baddeleyite-type hafnium oxide, Nb_{Hf}–Si_{Hf} center, charge -1, spin 1, about C1 symmetry, nucleus: Hf with 7 O at 2.04 to 2.27 Å, 3.3 Å from the atom with the most spin by PBEsol on HSE06 geometries → net spin within the atom's Voronoi cell 0.007 electrons
transition state of the gas-phase ligand exchange Ti(CH3)2CpCl + Al(CH3)3 → Ti(CH3)3Cp + Al(CH3)2Cl, singlet path by ωB97X-D3(BJ) → imaginary frequency magnitude 68 1/cm, net charge of the first reactant fragment from Hirshfeld population analysis 0.23 e
Fe_2 on clean AlN(10-10), lowest flat-lying form by r2SCAN+rVV10 → d_min(Fe-Fe) in the cluster 2.18 Å, shortest adsorbate–N(surface) distance 1.95 Å, net Bader charge of the cluster 0.03 e, total Hirshfeld spin moment of the cluster 6.2 μ_B, cluster–support adhesion energy, E_adh (gas-phase cluster fixed in the adsorbed geometry as reference, positive for binding) 4.43 eV
V_Si near the SiO2/Si(001) interface, model 3, 4.9 Å into the Si from interface 1, at a site bonded to 4 Si by HISS (remark: one site in one model; a metastable level in HSE06; a nearby site is lower; a lower state of another sort isn't counted; a broken-symmetry spin state; the same calculation in HSE06 missed its lab check) → Et − Ev (0/-2), Si 1.08 eV
rock-salt AlN co-doped with 8.33 at.% In and 8.33 at.% Gd (cation basis), stress-free, one quasi-random Al40In4Gd4N48 cell by r2SCAN+rVV10 → cell volume normalized per cation site 18.63 Å^3
bare tetragonal SrTiO3(001), SrO-ended, ordered monolayer of the amine C18H39N (R-NH2 → RNH2*, R = octadecyl), 4.95 molecules per nm², 3 per cell by optB88-vdW on rev-vdW-DF2 geometries (remark: not checked against measurements) → reaction energy per molecule relative to the uncoated surface and gas-phase molecules (negative = favorable) -2.89 eV
Ni3Al (Pm-3m), interstitial N, under 1 bar of N2, if no compound forms by PBEsol on rescaled r2SCAN geometries (remark: not checked against measurements; run without spin, though r2SCAN would give the crystal moments; beyond the dilute limit, so only a formal value) → log10 of the nitrogen solubility (atoms per host atom) at 100 °C 3.2, log10 of the nitrogen solubility (atoms per host atom) at 400 °C -0.6
amorphous ternary oxide containing gallium and zinc in a mole ratio of 2 to 1, Zn atom (bonded to 4 O at 1.93 to 2.00 Å), defect-free, quenched sample 5 by r2SCAN with semicore states (remark: such values missed their lab check; a learned potential made the glass; the sign means little, as η is near 1) → ⁶⁷Zn quadrupolar coupling constant C_Q 8.6 MHz